Crystal, System, Method, Remark, Shift of the vacuum level by the adsorbate (relative to the adsorbate-free surface) [eV]
α-cristobalite SiO₂(101) surface with 2.4 OSi(CH3)3 and 2.4 OH groups per nm², "intact adsorbed GaMe3, θ = 0.61 nm⁻²", r2SCAN on r2SCAN+rVV10 geometries, one of several forms of this termination, 0.23
clean α-Al₂O₃(0001), "intact adsorbed CO2, θ = 0.73 nm⁻²", r2SCAN on r2SCAN+rVV10 geometries, -, 0.22
H-terminated Si(100)-(2×1) (one H per dimer atom), "adsorbed product of the step Si-H* + HfCl4 → Si-HfCl3* + HCl, θ = 0.85 nm⁻²", r2SCAN on r2SCAN+rVV10 geometries, the product may have lower forms, 0.10
hydroxylated (-111) face of monoclinic-phase HfO₂ bearing 2.3 terminal and 2.3 bridging OH groups per square nanometer, "adsorbed product of the step O-H* + Hf(MeCp)2Me(OMe) → O-Hf(MeCp)2Me* + MeOH, θ = 0.76 nm⁻²", r2SCAN on r2SCAN+rVV10 geometries, the product may have lower forms, -0.58